Calculated properties

At the r2SCAN level, a neutral Ag interstitial in ZrPdSi (Pnma) (24-atom cell, from the pure elements) shows a formation energy of 6.15 eV.
At the r2SCAN level, a neutral O vacancy defect (Vac(O)) (next to 2 Ni) in Ni₂InBiO₆ (R3, #146) (relative to the pure elements, supercell of 40 atoms) (remark: doubtful: the cells may be in different spin or electronic states, so their differences needn't come from the stated change) shows a formation energy of -1.12 eV.
According to PBEsol, a neutral S vacancy in PdGeS (Pca21) (24-atom cell, from the pure elements) has a formation energy of 2.40 eV.
According to HSE06, a neutral O vacancy defect (Vac(O)) in Nb₆O (C2/m, #12) (28-atom supercell, Nb-rich conditions) (remark: doubtful: it includes the strain energy of another functional's geometry) has a formation energy of 0.55 eV.
At the HSE06 level, a neutral Cu vacancy defect (Vac(Cu)) in CuTa₃ (Pm3̄n, #223) (32-atom supercell, Ta-rich conditions) (remark: doubtful: it includes the strain energy of another functional's geometry) shows a formation energy of 3.61 eV.
At the r2SCAN level, a neutral Ge vacancy defect (Vac(Ge)) (next to 10 Ni) in Ni₆CoGe₄ (P3m1, #156) (relative to the pure elements, supercell of 33 atoms) shows a formation energy of 1.36 eV.
At the HSE06 level, neutral antisite Sb on the Al sublattice (Sb(Al)) (next to 4 Sb) in ordered AlP₀.₂Sb₀.₈ (I4̄, #82) (relative to the pure elements, supercell of 40 atoms) (remark: doubtful: it includes the strain energy of another functional's geometry) shows a formation energy of 2.12 eV.
At the MACE-MPA-0 (machine-learned potential) level, a neutral Se vacancy defect (Vac(Se)) (next to 1 Ta and 2 Zr) in a sheet of ordered Hf₀.₅Zr₀.₅TaSe₄ (relative to the pure elements, supercell of 36 atoms) (remark: doubtful) shows a formation energy of 2.57 eV.
According to r2SCAN, the neutral C interstitial (Cᵢ) in W₅Ti₃ (C2/m, #12) (24-atom supercell, Ti-rich conditions) has a formation energy of -1.04 eV.
At the PBEsol level, a neutral O vacancy defect (Vac(O)) in Bi₃Ba₅O (Fmmm, #69) (relative to the pure elements, supercell of 36 atoms) shows a formation energy of 4.80 eV.
At the HSE06 level, a neutral O interstitial in InAl5N4P2 (Cm) (36-atom cell, from the pure elements) (remark: doubtful: it includes the strain energy of another functional's geometry) shows a formation energy of -1.84 eV.
According to PBEsol, a neutral Se vacancy in BeZn3SeTe3 (Cm) (32-atom cell, from the pure elements) has a formation energy of 3.55 eV.
According to r2SCAN, neutral antisite Zn on the Pt sublattice (Zn(Pt)) in ZnPt₂Sc (P4/mmm, #123) (relative to the pure elements, supercell of 32 atoms) has a formation energy of 1.59 eV.
According to revTPSS, a neutral Ga vacancy defect (Vac(Ga)) (site 1 of 3) in Al₅Ga₃N₇As (Cm, #8) (relative to the pure elements, supercell of 32 atoms) (remark: doubtful: it includes the strain energy of another functional's geometry) has a formation energy of 1.16 eV.
According to optB88-vdW, a neutral W vacancy defect (Vac(W)) in WHfSi (Pnma, #62) (relative to the pure elements, supercell of 24 atoms) (remark: doubtful: it includes the strain energy of another functional's geometry) has a formation energy of 1.91 eV.
At the PBEsol level, a neutral Sn vacancy defect (Vac(Sn)) (site 2 of 3) in ordered Sn₀.₇₅Ge₀.₂₅O₂ (Cm, #8) (relative to the pure elements, supercell of 36 atoms) shows a formation energy of 11.62 eV.
According to r2SCAN, neutral antisite Sb on the In sublattice (Sb(In)) in Al₅In₂Sb₇ (I4̄m2, #119) (relative to the pure elements, supercell of 28 atoms) has a formation energy of 1.90 eV.
At the PET-OMat-S (machine-learned potential) level, a neutral Sn vacancy defect (Vac(Sn)) in Sn₂Ir₂Ba (I4/mmm, #139) (relative to the pure elements, supercell of 25 atoms) shows a formation energy of 2.20 eV.
At the r2SCAN level, neutral antisite As on the Hg sublattice (As(Hg)) in SnHgAs₂ (I4̄2d, #122) (relative to the pure elements, supercell of 32 atoms) shows a formation energy of 1.50 eV.
According to optPBE-vdW, a neutral Co-on-Si antisite (6-fold site) in Hf3Co4Si4 (Immm) (33-atom cell, from the pure elements) (remark: doubtful: it includes the strain energy of another functional's geometry) has a formation energy of 2.32 eV.
According to SevenNet-l3i5 (machine-learned potential), a neutral Co vacancy defect (Vac(Co)) in Co₂PrSi₂ (I4/mmm, #139) (relative to the pure elements, supercell of 25 atoms) has a formation energy of 1.44 eV.
According to AM05, a neutral Ir vacancy defect (Vac(Ir)) (next to 6 Ca and 3 Sn) in SnIrCa (P31m, #157) (relative to the pure elements, supercell of 27 atoms) (remark: doubtful: it includes the strain energy of another functional's geometry) has a formation energy of 0.22 eV.
At the r2SCAN level, neutral antisite Fe on the Co sublattice (Fe(Co)) in Co₂Fe₃ (I4/mmm, #139) (25-atom supercell, Fe-rich conditions) shows a formation energy of -0.22 eV.
At the PBEsol level, a neutral Si vacancy defect (Vac(Si)) (next to 2 Hf, 1 Mo, 9 Si and 2 W) in Mo₂WHfSi₈ (Cmmm, #65) (relative to the pure elements, supercell of 24 atoms) (remark: doubtful: a label or description may not fit the structure that was computed) shows a formation energy of 2.90 eV.
At the MACE-MPA-0 (machine-learned potential) level, neutral antisite Ir on the Si sublattice (Ir(Si)) in NiIr₃Si₂ (P4̄m2, #115) (relative to the pure elements, supercell of 24 atoms) shows a formation energy of 3.60 eV.
At the PBEsol level, a neutral B interstitial in Au14ZnIn (P4/mmm) (32-atom cell, from the pure elements) shows a formation energy of 1.72 eV.
According to r2SCAN-L, a neutral Mg vacancy in Mg2Ir2Al (Immm) (30-atom cell, from the pure elements) (remark: doubtful: it includes the strain energy of another functional's geometry) has a formation energy of 2.96 eV.
At the PBEsol level, a neutral O vacancy defect (Vac(O)) (next to 1 Ni and 2 Te) in NiTeO₄ (Imma, #74) (relative to the pure elements, supercell of 24 atoms) (remark: not the ground state) shows a formation energy of 2.40 eV.
At the optB86b-vdW level, a neutral Ag vacancy defect (Vac(Ag)) in Cu₃Ag (P4/mmm, #123) (32-atom supercell, Cu-rich conditions) (remark: doubtful: it includes the strain energy of another functional's geometry) shows a formation energy of 1.07 eV.
According to PBEsol, a neutral Pt vacancy in CoPtNi2 (P4/mmm) (32-atom cell, from the pure elements) has a formation energy of 2.30 eV.
At the PBEsol level, a neutral O vacancy defect (Vac(O)) (next to 2 Ti) in IrTi₂CaO₈ (Cmmm, #65) (relative to the pure elements, supercell of 24 atoms) shows a formation energy of 0.91 eV.
According to TM, neutral antisite Al on the Co sublattice (Al(Co)) in ordered TiMnCoGa₀.₅Al₀.₅ (P4̄m2, #115) (relative to the pure elements, supercell of 32 atoms) (remark: doubtful: it includes the strain energy of another functional's geometry) has a formation energy of 0.30 eV.